First-principles data

When HfVO4 [P-4m2] is calculated with PET-OMat-S (machine-learned potential) (remark: without LO-TO splitting), the maximum zone-center phonon frequency (no LO-TO splitting) is 670 cm-1.

We ran PBE on In₄PSb₃ [No. 25] (remark: without LO-TO splitting) and found that its maximum zone-center phonon frequency (no LO-TO splitting) is 275 cm-1.

We ran PET-MAD-S 1.6 (machine-learned potential) on Sr₂NCl [No. 166] (-4.5% (0001) biaxial strain) (remark: without LO-TO splitting) and found that its maximum zone-center phonon frequency (no LO-TO splitting) is 426 cm-1.

When the magnesium cadmium zinc oxide MgCd₂Zn₂O₅ [No. 12] is calculated with MACE-MPA-0 (machine-learned potential) (remark: without LO-TO splitting), the maximum zone-center phonon frequency (no LO-TO splitting) is 467 cm-1.